crystal & method & shortest bond from adsorbate Ir to surface Ir [Å] & shortest bond from adsorbate C to surface Ir [Å] & longest Ir-C bond length within the adsorbate [Å] & longest C-C bond length within the adsorbate [Å] \\
\hline
Ir(CH2CHCH2)2(CH2CCH2)/Ir(111) adsorption system & rev-vdW-DF2 & 2.59 & 2.12 & 2.19 & 1.50 \\